DFT results

## sellaite (MgF2), +2% axial strain in the [001] direction
PBE+D3(BJ) results
mean electron effective mass: 0.53 m_e

## rock salt BaS, +1.5% biaxial (111) strain at constant perpendicular cell length
revPBE results
mean electron effective mass: 0.47 m_e

## ordered AlAs0.5Sb0.5 (P-4m2)
DFT-PBEsol results
mean electron effective mass: 0.13 m_e

## beryllium molybdenum oxide (BeMoO4) (F-43m)
DFT-PBEsol results
mean electron effective mass: 4.02 m_e

## GaAlPSb (Pmm2)
TPSS results
mean electron effective mass: 0.15 m_e

## YGaN2 (P-4m2), -2% biaxial strain in the (001) plane
DFT (LDA) results
mean electron effective mass: 0.23 m_e

## tin zirconium selenide (SnZrSe4) (I-4)
DFT (LDA) results
mean electron effective mass: 0.59 m_e

## rock salt BaSe (Fm-3m), -1.5% strain along the [110] axis, no transverse cell relaxation
DFT-PBEsol results
remark: doubtful
mean electron effective mass: 0.39 m_e

## cassiterite (SnO2), under 8 GPa pressure
DFT-PBE results
mean electron effective mass: 0.20 m_e
expt.: SnO2 (rutile, P42/mnm) at ambient pressure: electron mass = 0.24 m_e

## zinc-blende ZnS (F-43m), +1.5% biaxial strain in the (001) plane
DFT-PBEsol results
mean electron effective mass: 0.17 m_e
expt.: unstrained ZnS (zincblende, F-43m): electron mass = 0.3 m_e (298 K)

## gallium aluminum arsenide (Ga2AlAs3) (I-4m2)
RPBE results
mean electron effective mass: 0.04 m_e

## ordered Sc0.5In0.5N (R3m)
DFT-PBEsol results
mean electron effective mass: 0.20 m_e

## γ-CuBr (F-43m)
revPBE results
mean electron effective mass: 0.15 m_e
expt.: electron mass = 0.25 m_e (cubic (Td), single crystal)

## ordered K0.5Li0.5Br (P4/mmm)
PBE+D3 results
mean electron effective mass: 0.42 m_e

## cubic BN, biaxially strained by -2% in the (001) plane
DFT-PBEsol results
mean electron effective mass: 0.38 m_e

## ordered Mg0.5Zn0.5O (P4/mmm), biaxially strained by -1.2% in the (001) plane
PW91 results
mean electron effective mass: 0.23 m_e